{"formula": "SrCoSi₆", "sg": "P4/mmm, tetragonal", "xc": "PBEsol+DMFT", "largest lasting moment of a d shell in the paramagnet [μB]": 0.044, "largest instantaneous moment of a d shell [μB]": 1.323, "mass enhancement of the quasiparticles": 1.053}
{"formula": "Mg₃Sc₄Ru", "sg": "P4/mmm, tetragonal", "xc": "PBEsol+DMFT", "largest lasting moment of a d shell in the paramagnet [μB]": 0.027, "largest instantaneous moment of a d shell [μB]": 1.438, "mass enhancement of the quasiparticles": 1.004}